Computed values

crystal; space group; system; functional; remark; result
Pb₃SiGe₄; P4̄3m; cell parameters taken from Sn₃SiGe₄; DFT-PBEsol; -; N(E) within ~0.2 eV of E_F 0.092 states/eV per atom
TcO₃ (technetium oxide); Pm3̄m; -; DFT-PBEsol; doubtful; N(E) within ~0.2 eV of E_F 0.243 states/eV per atom
WRbAs₂F; P4/mmm; -; optB86b-vdW; -; N(E) within ~0.2 eV of E_F 0.570 states/eV per atom
TiMo intermetallic; Cmmm; +2% [001] uniaxial strain; DFT (LDA); -; "N(E) within ~0.2 eV of E_F 1.177 states/eV per atom; mean magnitude of the group velocity on the Fermi surface 4.601 10⁵ m/s; strain energy 2.751 meV atom⁻¹; uniaxial stress (+ tensile, − compressive) 3.087 GPa"
L10 PdPt; -; -; DFT-PBE; -; N(E) within ~0.2 eV of E_F 1.778 states/eV per atom
NiCu3; P4/mmm; -; DFT (LDA); -; "N(E) within ~0.2 eV of E_F 0.522 states/eV per atom; mean magnitude of the group velocity on the Fermi surface 5.278 10⁵ m/s"
Sc₆HgAlC₂ (scandium mercury aluminum carbide); P4/mmm; -; DFT (LDA); -; N(E) within ~0.2 eV of E_F 0.779 states/eV per atom
CoNi₃Si₄ (cobalt nickel silicide); R3; +2% [0001] uniaxial strain; DFT (LDA); -; "N(E) within ~0.2 eV of E_F 0.279 states/eV per atom; strain energy 3.085 meV atom⁻¹; uniaxial stress (+ tensile, − compressive) 4.522 GPa"